Computed values

Calculations on Si dangling bond back-bonded to two Si and one O near the interface of the HfO2/SiO2/Si(001) stack (0.6 Å into the Si from interface 1, the upper (001) face of Si against SiO2, total charge 0, reaction: Si• + H2S → Si-SH + H) with r²SCAN + transition-state theory with a kT/h prefactor (remark: one path at one site in one model; the released atom ends up bonded, not free; more than one step, with one saddle converged; not checked against measurements) yield a log10 of the zero-point-corrected forward rate per second (at 125 °C) of 9.0, a log10 of the zero-point-corrected forward rate per second (at 400 °C) of 10.8, a log10 of the zero-point-corrected reverse rate per second (at 125 °C) of -4.1 and a log10 of the zero-point-corrected reverse rate per second (at 400 °C) of 3.1.

With r²SCAN ΔSCF on r²SCAN+rVV10 geometries, we obtain for a C atom (bonded to H and 2 C, and to Mo of the surface; C-C 1.43 to 1.46 Å, C-surface Mo 2.25 Å; one of 2 alike) of intact adsorbed benzotriazole on clean Mo(110) surface (surface concentration Γ = 0.89 nm⁻²) (remark: its lab check passed, but had no case like this) a core-level C 1s binding energy (from the Fermi level, calibrated to one measured line) of 284.15 eV.

Calculations on the band of the Si-H stretch of SiH bonded to three Si (one mode per cell) at the reacting site before the step Si-H* + Si(nPr)(OMe)3 → Si-Si(nPr)(OMe)2* + MeOH on Si(100)-(2×1), with one H on each dimer atom (1.2 nm² cell) with rev-vdW-DF2 (remark: not checked against measurements) yield an infrared intensity (per cell, field normal to the surface) of 17 km/mol.

With PBE0-D3(BJ)/SMD//B3LYP-D4, we obtain for the aqueous cleavage of the Si-O bond of SiF3-OSi(CH3)3 (a cluster model of a silylated oxide or low-k film) by water (3 further explicit waters, in pure water, associative path) (remark: this method missed its lab check) a Gibbs energy of the third intermediate relative to the separated reactants (adduct, 25 °C) of 28.9 kJ/mol, a Gibbs energy of the fourth transition state relative to the separated reactants (Si-O breaks, 25 °C) of 45.3 kJ/mol and a Gibbs energy of the product complex relative to the separated reactants (25 °C) of 26.3 kJ/mol.

With a collision-limit estimate on ωB97M(2)//PBE0-D3(BJ) with Lindemann falloff, we obtain for the gas-phase reaction Ru(C2H5)Cp(CO)2 → RuCp(CO)2 + C2H5 (remark: not checked against measurements) a log10 of an upper bound on the rate constant in s⁻¹ (300 °C, in 100 Pa of N2) of -1.4.

With RPBE on r²SCAN geometries, we obtain for one impact of a neutral 5 eV Cl atom on clean Cu(111) surface (normal incidence, aimed 0.1 Å from the topmost Cu atom, impact parameters 0.10 Å to top-layer Cu and 1.36 Å to Cu lying 2.1 Å below the top, slab temperature 0 K, at maximum force on the projectile) (remark: not checked against measurements; one trajectory, not a mean) a potential energy (relative to the slab at rest and the projectile far away) of 3.48 eV.

Calculations on a vacancy of S beside a vacancy of S across the layer in free-standing monolayer GeS (puckered) with r²SCAN+rVV10 (remark: depends on the cell's size; not checked against measurements) yield a binding energy (positive if they attract) (between neutral defects) of 0.44 eV.

Calculations on the removal of one surface atom as H2O(g) on surface obtained by adsorbing 3.4 HBr per nm² on the bare (101) face of anatase TiO2 (in-plane supercell area: 1.16 nm2) with r²SCAN+rVV10 (remark: not checked against measurements; an upper bound) yield a removal energy (at the easiest site found, with any ligands taken from the surface) of 1.53 eV.

Calculations on one impact of a neutral 4 eV Xe atom on clean Pt(111) surface (θi = 45° from the normal, impact parameters b1 = 1.34 Å and b2 = 1.03 Å (both top-layer Pt), Ts = 0 K, at F_max on the projectile) with r²SCAN molecular dynamics (remark: one trajectory, not a mean) yield a force on the projectile of 5.1 eV/Å, a distance from the projectile to the nearest Pt atom of 2.39 Å, a depth of the projectile (below the host's highest atom, negative above it) of -1.91 Å and a kinetic energy of the projectile of 1.75 eV.

Calculations on Al(iPr-amd)Cl2 adsorbed on Al/Ni-terminated NiAl(110) (iPr-amd: N,N'-diisopropylacetamidinate) with rev-vdW-DF2 (remark: this method missed its lab check) yield an adsorption energy (negative if bound) of -1.19 eV and a formation energy (against Al(s), CH4(g), NH3(g), HCl(g) and H2(g)) of 1.83 eV.

Calculations on Be-Zr co-doped wurtzite GaN with 16.7% Be and 16.7% Zr on the cation sites (zero stress, one Ga32Be8Zr8N48 special quasirandom structure (SQS)) with DFT-r2SCAN (remark: not checked against measurements) yield an electromechanical coupling kt² of 8.0 %.

With DFT (LDA), we obtain for tetragonal ZrO2:Ge (P42/nmc, Ge at 25% of cations) (zero stress, one Zr24Ge8O64 special quasirandom structure (SQS)) (remark: the same calculation in r2SCAN+rVV10 missed its lab check; the tetragonal cell is distorted, and is tetragonal only on average) a mean static permittivity (at fixed strain) of 31.5, a lowest principal static permittivity (at fixed strain) of 20.5, a middle principal static permittivity (at fixed strain) of 35.8 and a highest principal static permittivity (at fixed strain) of 38.4.